Calculated properties

Within MACE-MPA-0 (machine-learned potential), ordered Sn₀.₂Si₀.₈ (Cm, no. 8) ((010) in-plane biaxial strain of +0.5%) is found to have a volume of 23 Å³/atom. BiAgO₂ (bismuth silver oxide) (R-3m, no. 166) was studied in SevenNet-l3i5 (machine-learned potential), where its volume equals 19 Å³/atom. Within PBEsol, GeZnTe2 (I4/mcm) is found to have a volume of 25 Å³/atom. titanium aluminide (TiAl) (R-3m, no. 166) was studied in EAM (force field), where its volume equals 17 Å³/atom. Al₇As₄Sb₃ (R3m, no. 160) ((0001) in-plane biaxial strain of +1%) was studied in LDA, where its volume equals 25 Å³/atom. ordered Si₀.₅Ge₀.₅ (P-3m1, no. 164) was studied in GFN1-xTB (tight binding), where its volume equals 23 Å³/atom. Within PET-OMAD-S (machine-learned potential), K₂TaBiO₆ (potassium tantalum bismuth oxide) (P4/mmm, no. 123) (P = 4 GPa) is found to have a volume of 13 Å³/atom. Within r2SCAN, ordered Mg₀.₅Zn₀.₅O (P-6m2, no. 187) ((10-10) in-plane biaxial strain of -1.5%) is found to have a volume of 11 Å³/atom.